DFT results

Crystal & Case & Method & Remark & log₁₀[r(1 Torr, 25 °C)/s⁻¹] for reaction from the gas phase (r per free site) & log₁₀[r(1 Torr, 250 °C)/s⁻¹] for reaction from the gas phase (r per free site) & log₁₀[r(1 Torr, 600 °C)/s⁻¹] for reaction from the gas phase (r per free site) \\
\hline
Ge(111) with a monolayer of H (one on each outermost Ge atom) & etch step (*Ge)GeH3 + H2O(g) → *GeH + GeH3(OH)(g) (H2O breaking the last Ge-Ge back bond), 1.25 nm² supercell & transition-state theory on RPBE//r2SCAN+rVV10 & r2SCAN+rVV10 missed its lab check on barriers & -27.1 & -14.8 & -8.1 \\